(2×1) Si(001) with H termination everywhere else, band of the Si-Cl stretch of Cl bonded to Si (one mode per cell) at the reacting site after the step SiH2Cl2(g) → SiH2Cl* + Cl* (at neighbouring atoms of two dimers in one row (bare Ge and bare Ge)), 2.4 nm² surface cell / rev-vdW-DF2 (remark: the product may have lower forms) / harmonic vibrational wavenumber ν̃ 526 cm-1
amorphous SiO₂ with a surface OH density of 4.1 nm⁻², band of the antisymmetric Si-O stretch of O bonded to two Si (one mode per cell) at the reacting site after the step O-H* + SiMe3(OEt) → O-SiMe3* + EtOH, 1.5 nm² surface cell / r²SCAN+rVV10 (remark: such values missed their lab check in r2SCAN+rVV10; one small patch, and a learned potential made the glass; the product may have lower forms) / harmonic vibrational wavenumber ν̃ 1064 cm-1 / vibrational wavenumber in the harmonic approximation with hydrogen exchanged for deuterium 1065 cm-1